Computed values

Task: estimate the MS-PBEl result for Co1 Ge2 Ir1 (space group Pmn21) ([010] axis strained by +2%, remaining dimensions unchanged).
Answer: near-Fermi-level density of states (DOS, window half-width ≈ 0.2 eV) 0.683 states/eV per atom

Task: estimate the revTPSS result for MgLuAu2Zn2 (space group P-3m1).
Answer: near-Fermi-level density of states (DOS, window half-width ≈ 0.2 eV) 0.409 states/eV per atom